## In₂CuAsTe₂ (I4̄m2, no. 119)
HSE06 hybrid DFT results
calculated lowest direct bandgap: 0.63 eV

## GaTi₄N₂ (Cmcm, no. 63)
r2SCAN meta-GGA results
elongation ratio of the Wulff shape: 1.12
Wulff shape flatness: 1.03
percentage of total facet area from the dominant form in the equilibrium morphology: 47 %
weighted surface energy γ̄ (Wulff shape): 2.034 J/m²
formation energy at a particle size of 5 nm: -1.167 eV per atom
particle sphericity from the Wulff construction: 0.90